HgRu4Sc5 in P4/mmm; r2SCAN; unscreened free-carrier plasma energy ħω_p 5.60 eV; smallest principal Drude plasma energy ħω_p 5.11 eV; lowest plasmon energy 11.58 eV; solar absorptivity of the opaque material 42 %; visible light transmittance of a 10 nm film 31 %; hyperbolic bandwidth 0.00 eV
Ba3ZnMo2O9 in C2; r2SCAN+U; conduction-band effective mass 2.10 m_0
Co4LaCaGe4 in P4/mmm; r2SCAN; K0 96 GPa
MgC20N2F28 in P-1; r2SCAN+rVV10 shifted to the HSE06 gap; index of refraction at 589 nm for light polarized 31° from the c-axis 1.45; index of refraction at 589 nm along a principal axis tilted 45° from a 1.63; 589 nm refractive index along an indicatrix axis inclined at 47° to b 1.69
Fe2MgGdO6 in P1; r2SCAN+U; Fe–O nearest-neighbor distance 1.86 Å; Mg–O nearest-neighbor distance 2.09 Å; Gd–O nearest-neighbor distance 2.26 Å
NpFeCdO6 in P42nm; HSE06; calculated energy band gap 2.41 eV
CaY2Sc in P4/mmm; r2SCAN; average net Bader charge per Ca atom 1.05 e; average net Bader charge per Y atom -0.06 e; average net Bader charge per Sc atom -0.92 e
Sn4Pt4Ca3 in I-43m; r2SCAN; D(EF) with spin-orbit interaction 0.48 per eV per atom